Calculated properties

We ran TASK on r2SCAN geometries on Zn2SnO4 (P4122) with Zr on 3.12% of the Zn sites (7.7×10²⁰ cm⁻³) (periodic array of neutral dopants, site beside 6 O, at the undoped r2SCAN lattice, site symmetry 2, no spin-orbit coupling) (remark: the same calculation in HSE06 missed its lab check; another form is close in energy, and other methods may prefer it) and found that its EF − E_VBM is 4.094 eV, its increase in the optical gap ΔEg,opt is 1.198 eV, its m*_opt (electrons) is 0.499 mₑ and its unscreened Drude plasma energy is 2.07 eV.
When rutile-phase GeO2 (space group P42/mnm) with 3.12% of the O atoms replaced by Cl (2.2×10²¹ cm⁻³) (periodic dopants in charge state q = 0, undoped lattice parameters from r2SCAN, w/o SOC) is calculated with TASK on r2SCAN geometries (remark: the same calculation in HSE06 missed its lab check), the EF − E_VBM is 4.711 eV, the increase in the optical gap ΔEg,opt is 1.644 eV, the m*_opt (electrons) is 0.620 mₑ and the unscreened Drude plasma energy is 2.23 eV.